When a gallium-on-zinc substitution in BaIrNiZn in R3m (1 in 8) is calculated with LDA (remark: doubtful: it includes the strain energy of another functional's geometry), the substitution energy is -0.6 eV. We ran HSE06 on a nickel-on-germanium substitution in LaZn2GaGe in Cmme (1 in 6) and found that its substitution energy is 0.5 eV.